PH3 adsorbed on bare C54-TiSi2(001), coverage 0.64 per nm², intact
functional: r2SCAN+rVV10
remark: the thin slab distorts; the surface is metastable, as it has a lower form; at best metastable, as a reacted form is lower in r2SCAN+rVV10
shortest bond from adsorbate P to surface Ti: 2.58 Å
largest change in P-H bond length on adsorption: -0.006 Å